Simulation summary

* orthorhombic CaMg₂Se₃ (Immm): r2SCAN Ca-projected mean phonon frequency 190 cm⁻¹, Mg-projected mean phonon frequency 183 cm⁻¹, Se-projected mean phonon frequency 130 cm⁻¹
* V4O9 (C2/m): r2SCAN+U and PBEsol+U maximum polar-mode LO frequency ωLO 1064 cm⁻¹
* monoclinic Ca₃O₇Si₂ (P2₁/c), n-type conduction: r2SCAN + SOC Seebeck coefficient (1e+18 cm⁻³ doping, 300 K) -415 uV/K, Seebeck coefficient (1e+19 cm⁻³ doping, 300 K) -223 uV/K, Seebeck coefficient (1e+20 cm⁻³ doping, 300 K) -73 uV/K
* tetragonal ordered Ba₀.₅Sr₀.₅AgSeF (P4mm), at 300 K: r2SCAN lattice thermal conductivity 0.95 W/(m·K), phonon thermal conductivity of the isotopically pure crystal 0.96 W/(m·K), lattice thermal conductivity including grain-boundary scattering (100 nm grains) 0.85 W/(m·K), lattice component of thermal diffusivity 0.51 mm²/s, constant-volume heat capacity 1.86 MJ/(m³ K), anharmonic linewidth/frequency (heat-capacity-weighted, %) 7.2